DFT results

When Cd7MgSSe7 (space group P3m1, no. 156) (-1% biaxial strain in the (0001) plane) is calculated with DD-PBE0, the calculated smallest direct gap is 1.779 eV.

When akimotoite (magnesium metasilicate) (+1.5% uniaxial strain along [0001]) is calculated with DFT-r2SCAN, the energy relative to the unstrained cell is 1.992 meV/atom and the uniaxial stress, positive in tension is 5.282 GPa.

When SbTiZr (space group I4/mmm, no. 139) is calculated with DFT-r2SCAN, the density of states within about 0.4 eV of the Fermi level is 0.866 states/eV per atom and the highest zone-centre vibration of the computed cell is 268.7 cm⁻¹.

When Ta4Nb3 (space group P6/mmm) (-3.6% biaxial strain in the (0001) plane) is calculated with r2SCAN-L, the volume is 17.8 Å³ per atom.

We ran r2SCAN+D3(BJ) on AtClH8N2 (space group F-43m, no. 216) (at 3 GPa) and found that its lowest optical phonon at the zone centre (negative if imaginary) is 103.4 cm⁻¹, its mean electronic relative permittivity is 3.363, its long-wavelength refractive index (mean over directions) is 1.834 and its birefringence (extraordinary less ordinary index) is 0.000.

When BrCl2Cs2Cu2I (space group Amm2, no. 38) (+4.5% uniaxial strain along [001]) is calculated with PET-MAD-S 1.6 (machine-learned potential) (remark: without LO-TO splitting), the top optical phonon is 244 cm⁻¹.

When Al3Ir2Lu (space group P6/mmm, no. 191) is calculated with BLYP, the density of states within about 0.2 eV of the Fermi level is 0.556 states/eV per atom.

When CsNaTe (space group P-6m2) is calculated with vdW-DF-cx, the calculated band gap is 1.74 eV.